DFT results

Calculations on Au<sub>Pd</sub> in potarite (PdHg) (Au doping level: 25%) with DFT (LDA) yield a density of states N(E) averaged over approximately E<sub>F</sub> ± 0.4 eV of 0.332 states/eV per atom.
With vdW-DF-C09, we obtain for NiAs-type SnCu a density of states N(E) averaged over approximately E<sub>F</sub> ± 0.4 eV of 0.333 states/eV per atom.
With optB88-vdW, we obtain for Sc<sub>3</sub>MnAl<sub>3</sub>Si<sub>2</sub> (space group P31m) (remark: not the ground state) a density of states N(E) averaged over approximately E<sub>F</sub> ± 0.4 eV of 0.526 states/eV per atom, a spin polarization ratio near the Fermi energy of -45.05 % and a maximum site-projected spin moment of 1.660 μB.
With DFT-HSE06, we obtain for Ga<sub>Au</sub>[0] in BaAu<sub>2</sub>Ga<sub>2</sub> (space group I4/mmm) (calculated in a cell of 25 atoms) a density of states N(E) averaged over approximately E<sub>F</sub> ± 0.4 eV of 0.406 states/eV per atom.
With rev-vdW-DF2, we obtain for a neutral Ti vacancy (site 3 of 3) in ZrTi3C2S2 (space group P3m1) (32-atom cell) a density of states N(E) averaged over approximately E<sub>F</sub> ± 0.4 eV of 0.334 states/eV per atom.
Calculations on Pb substituting for Sb in Ti6VSb2 (space group P-62m) (1 in 6) with r2SCAN+rVV10 yield a density of states N(E) averaged over approximately E<sub>F</sub> ± 0.4 eV of 0.952 states/eV per atom.
Calculations on MgY<sub>2</sub>Sn<sub>9</sub> (space group P4/mmm) with LAK yield a density of states N(E) averaged over approximately E<sub>F</sub> ± 0.4 eV of 0.418 states/eV per atom.
With mBEEF, we obtain for Cr<sub>23</sub>C<sub>6</sub> (space group Fm-3m) a density of states N(E) averaged over approximately E<sub>F</sub> ± 0.4 eV of 0.754 states/eV per atom.
Calculations on a neutral O interstitial in Pt3Ag (space group C2/m) (36-atom cell) with HSE12 yield a density of states N(E) averaged over approximately E<sub>F</sub> ± 0.4 eV of 0.586 states/eV per atom.
With N12, we obtain for Ca<sub>Y</sub> (8-fold site) in Y<sub>5</sub>Ge<sub>3</sub> (space group P6<sub>3</sub>/mcm) (1-in-20 replacement) a density of states N(E) averaged over approximately E<sub>F</sub> ± 0.4 eV of 0.632 states/eV per atom.
Calculations on a neutral Bi vacancy (site 1 of 2) in Sr8ZnBi5 (space group I-4) (28-atom cell) with HSE03 yield a density of states N(E) averaged over approximately E<sub>F</sub> ± 0.4 eV of 0.489 states/eV per atom.
With DFT (LDA), we obtain for Ga<sub>Au</sub> in AuAl (space group Pnma) (Ga doping level: 6.25%) (remark: doubtful: the cells may differ in a second way, such as a distortion that only some of them made, so their differences needn't come from the stated change) a density of states N(E) averaged over approximately E<sub>F</sub> ± 0.4 eV of 0.226 states/eV per atom.